First-principles data

La3CoInS7 in P63, spins alternating (0001) planes by DFT (PBEsol) -> net magnetic moment μ 0.1 μB per atom